compound, space group, theory, remark, ΔHf [eV atom⁻¹]
ScB4N5, "R3m, No. 160", PET-OMat-S (machine-learned potential), -, -0.88
TiAgCoAl, "P4mm, No. 99", MACE-MPA-0 (machine-learned potential), -, -0.29
ordered In0.75Ga0.25As, "Cm, No. 8", PBEsol+D3, doubtful: it includes the strain energy of another functional's geometry, -0.21
SrCaTi2O6, Imm2, r2SCAN+rVV10, doubtful: it includes the strain energy of another functional's geometry, -3.53